DFT results

1. Si–O bond scission in SiF3-OSi(OH)3, a molecular model of SiO2, via acidic hydrolysis with H3O⁺ in water, 2 further explicit waters, etchant at 1 mol/L, associative path: r²SCAN-D4/SMD//B3LYP-D4 (remark: this method missed its lab check; probably too high, as the hydronium must stay beside the bond) ΔG_IM4 relative to the sum of the isolated reactants (adduct, T = 25 °C) 59.8 kJ/mol, Gibbs free energy of the fifth transition state (Si–O bond cleavage) relative to the separated reactants at 25 °C 69.1 kJ/mol, product-complex free energy at 25 °C, referenced to the free reactants 42.7 kJ/mol
2. breaking of the Si-N bond by F⁻(aq) in silicon nitride modeled as the cluster Si(NH2)2(OH)-NH2, 3 further explicit waters, etchant at 1 mol/L, associative path: r²SCAN-D4/SMD//B3LYP-D4 (remark: this method missed its lab check) ΔG_IM4 relative to the sum of the isolated reactants (adduct, T = 25 °C) 18.9 kJ/mol, free-energy difference at 25 °C (fifth intermediate, an adduct, minus separated reactants) 20.0 kJ/mol